Calculated properties

| Crystal | Space group | System | Method | Remark | Result |
|---|---|---|---|---|---|
| dangling bond of N3≡Ga• type near the SiO2 interface with both polar faces of Al0.25Ga0.75N | - | 0.6 Å into the Al0.25Ga0.75N from interface 1, the metal face, (0001), of Al0.25Ga0.75N against SiO2, total charge 0, reaction: among the atoms of Ga-H + HF, a step that breaks Ga-H and O-H and forms Al-F, Ga-O, Ga-O and H-H | RPBE | one path at one site in one model; a more direct path may be much lower; may include a change elsewhere in the stack; more than one step, with one saddle converged; not checked against measurements | energy of the transition state with respect to a lone neutral passivated site and a free HF molecule 0.42 eV |
| monoclinic zirconium oxide | P21/c | Cl_O–C_O center, charge 0, spin 1/2, on the O site with 4 Zr at a mean 2.21 Å and the O site with 3 Zr at a mean 2.09 Å, about C1 symmetry, nucleus: Zr with 6 O at 2.09 to 2.23 Å, 1 C at 2.27 Å and 1 Cl at 3.24 Å, 2.27 Å from the atom with the most spin | r2SCAN on HSE06 geometries | this charge is never the stable one; the isotropic part is numerically unsure by about 3 MHz; the isotropic part lacks core polarization; in a test radical the isotropic part was over 25% off the all-electron value | ⁹¹Zr Fermi contact term A_iso 9.11 MHz |
| 1T-hafnium(IV) sulfide | - | Co_Hf | r2SCAN+rVV10 | - | Bader charge on Co for defect charge state q = 0 0.98 e; Bader charge on Co for defect charge state q = -1 0.88 e |
| Ge migration along the hcp Ru (11-22)[1-100] symmetric tilt GB | - | - | PBEsol | the same calculation in r2SCAN missed its lab check | migration barrier of the Ge_Ru–V_Ru complex in the [1-100] direction 2.07 eV; migration barrier of the Ge_Ru–V_Ru complex in the [11-2-3] direction 1.71 eV |